Computed values

1. triclinic CuNbO3 (010) (P-1), 9.0-Å-thick slab: DFT (PBEsol) electron affinity 4.30 eV